MACE-MPA-0 (machine-learned potential) run on ZrTiN2O (space group Cc) finished: minimum optical phonon frequency ω_min at the Γ point (imaginary modes negative) = 147.1 1/cm
HSE06@PBE run on BaS, (110) film, about 11 Å thick, with Pb for the outermost Ba finished: CBM depth below vacuum = 4.43 eV
r2SCAN run on ordered W0.5Mo0.5N (space group Imm2) finished: N(E) within ~0.4 eV of EF = 0.534 states/eV per atom
PBEsol run on rutile (TiO2), (001) slab, 5.9 Å film (remark: doubtful: it includes the strain energy of another functional's geometry) finished: surface energy σ = 1.13 J/m2 [experiment: TiO2 (rutile, P42/mnm): mean surface energy = 2.2 J/m² (calorimetry)]